Within BEEF-vdW (Quantum ESPRESSO), the O/Al(111) system at an applied strain of +5% is found to have a O adsorption energy at 1/4 ML of -4.18 eV, a O adsorption energy from 1/4 to 1/2 ML of -4.73 eV, a O adsorption energy from 1/2 to 1 ML of -5.21 eV, a change in work function at 1/4 ML of 0.11 eV and a upright O vibration at 1/4 ML of 352 cm⁻¹.
Within the mean of r2SCAN and BEEF-vdW, oxygen on Ni(111) at +4.2% strain is found to have a O adsorption energy at 1/4 ML of -2.55 eV, a O adsorption energy from 1/4 to 1/2 ML of -1.78 eV, a O adsorption energy from 1/2 to 1 ML of -0.396 eV, a upright O vibration at 1/4 ML of 456 cm⁻¹ and an energy of swapping the top two layers under oxygen of 0.00 eV/atom.